DFT results

[DFT (r2SCAN)] excess Mg atom in non-crystalline Si2N2O, EF halfway between the valence and conduction band edges (remark: not checked against measurements; a learned potential made the glass; no lower charge was tried; the guest binds to a flaw of the glass in some cells): energetically favored charge state = 0.00 e
[HSE06-D3(BJ)//r²SCAN+rVV10] clean Si(001)-2×1, with its top two layers of Ge, reaction SiHCl3(g) → SiHCl2* + Cl* (dissociative adsorption; the two halves go to the two atoms of one dimer) at whichever two nearby dimer atoms give the lowest path (bare Ge and bare Ge), 2.36 nm² cell (remark: not checked against measurements): adsorption energy before reaction (negative if bound) = -0.56 eV, reaction energy with the separated reactants as the zero of energy, to the product = -1.86 eV
[hybrid DFT (HSE06)] rutile stannic oxide (P42/mnm), v_Sn, charge -3, spin 1/2, about C1 symmetry, nucleus: O with 2 Sn at 2.06 to 2.10 Å, with the most spin: site-projected net spin of p character (PAW sphere) = 0.722 electrons
[HSE06 on r²SCAN geometries] amorphous phase of In-Ga-Zn-O with 10:1:1 cation stoichiometry, O atom (bonded to 4 In; 3.00 Å from the defect) at an O vacancy holding two H (charge 0; as two H on metals; the missing O was bonded to 3 In; nearest metals In at 1.7 Å, In at 2.3 Å, In at 2.3 Å, In at 3.1 Å and In at 3.6 Å) (remark: such values missed their lab check; a learned potential made the glass; the sign means little, as η is near 1): ¹⁷O quadrupole coupling constant (C_Q) = -1.38 MHz